DFT results

formula & space group & theory & nearest-neighbour Cr–Cl distance [Å] & nearest-neighbour Li–Cl distance [Å] & nearest-neighbour Tl–Cl distance [Å] \\
\hline
LiTl2CrCl6 & P-3m1 & r2SCAN+U+rVV10 & 2.35 & 2.48 & 3.36 \\